Simulation summary

Q: What does r2SCAN+rVV10 give for tetragonal TiAl (101) on a hexagonal ScAl₃C₃ (0001) substrate?
A: The smallest cross-interface atomic separation is 2.85 angstrom and the interfacial dipole shift is 2.03 eV.

Task: estimate the r2SCAN+rVV10 result for cubic YPd₃ (100) on an orthorhombic InS (100) substrate.
Answer: smallest cross-interface atomic separation 2.39 angstrom and interfacial dipole shift -1.67 eV

Q: What does r2SCAN+rVV10 give for Nb (110) on CaF₂ (111) (fluorite type)?
A: The interfacial distance is 2.36 angstrom.

Q: What does r2SCAN+rVV10 with HSE06 band edges give for a cubic TiW (110) [bcc (110)]/cubic HfO₂ (110) stack (remark: this method failed a lab check: a barrier's change between two metals on one substrate)?
A: The Schottky barrier height for electrons is 0.84 eV and the Schottky barrier height for holes is 4.59 eV.

Q: What does r2SCAN with hybrid band edges give for a Nb₀.₉Hf₀.₁O₂.₄₅ gate dielectric on Ge (remark: a learned potential made the glass; this method failed its lab check)?
A: The CBO (barrier for electrons) is 1.353 eV and the VBO (barrier for holes) is 3.382 eV.

Q: What does HSE06 give for P-4m2 InGaSb2(112) [zincblende (110)] on F-43m AlSb(110) (remark: not checked against measurements)?
A: The valence-band offset (InGaSb₂ minus AlSb) is 0.55 eV and the conduction-band offset (InGaSb₂ minus AlSb) is -0.89 eV.

Q: What does r2SCAN+rVV10 give for trigonal La₂O₂Se (0001) on an orthorhombic GeS (001) substrate?
A: The ideal work of separation (W_sep) is 0.57 J/m^2, the smallest cross-interface atomic separation is 1.86 angstrom and the interfacial dipole shift is -1.50 eV.

Task: estimate the a dielectric-dependent hybrid + spin-orbit coupling result for a SrHf₀.₂₅Sn₀.₇₅O₃/Ba₀.₅Sr₀.₅TiO₃ heterostructure grown on Ba₀.₅Sr₀.₅TiO₃(001).
Answer: valence-band offset (SrHf₀.₂₅Sn₀.₇₅O₃ minus Ba₀.₅Sr₀.₅TiO₃) -1.016 eV, calculated bandgap of SrHf₀.₂₅Sn₀.₇₅O₃ 5.639 eV and calculated bandgap of Ba₀.₅Sr₀.₅TiO₃ 3.286 eV

Q: What does r2SCAN+rVV10 give for Pnma PtSi(100) on Cmce CoGe2(110)?
A: The ideal work of separation (W_sep) is 2.97 J/m^2, the smallest cross-interface atomic separation is 2.25 angstrom and the work function difference (PtSi minus CoGe₂) is 0.38 eV.

Task: estimate the r2SCAN+rVV10 result for cubic ErSb (100) on a hexagonal BeO (10-10) substrate (remark: this method failed a lab check: work of separation).
Answer: ideal work of separation (W_sep) 1.27 J/m^2

Task: estimate the r2SCAN+rVV10 result for Tl (0001) on ZrO₂ (210) (polar orthorhombic hafnia structure) (remark: this method failed a lab check: a work of adhesion's change between two substrates).
Answer: separation work 0.63 J/m^2, work of adhesion (limited to the metal's work of cohesion) 0.63 J/m^2 and θc 70 °

Q: What does r2SCAN+rVV10 with HSE06 band edges give for a cubic NiAl (111)/orthorhombic Sr₂Si (100) stack (remark: this method failed a lab check: a barrier's change between two metals on one substrate)?
A: The Schottky barrier height for electrons is 0.32 eV and the Schottky barrier height for holes is 0.47 eV.

Task: estimate the r2SCAN+rVV10 with HSE06 band edges result for Rh(111) on C(110) (diamond structure).
Answer: Schottky barrier height for electrons 4.09 eV

Q: What does r2SCAN+rVV10 give for cubic Ba₂MgWO₆ (100) on a tetragonal Ba₃In₂O₆ (001) substrate?
A: The ideal work of separation (W_sep) is 2.67 J/m^2, the smallest cross-interface atomic separation is 1.93 angstrom and the interfacial dipole shift is 1.37 eV.

Q: What does r2SCAN+rVV10 give for Pb(001) on Ta2O5(110) (B-type pentoxide structure)?
A: The interfacial distance is 2.38 angstrom.

Q: What does r2SCAN give for a NbCr₂/ZnO (10-10) Schottky contact?
A: The interfacial energy is -0.07 J/m^2.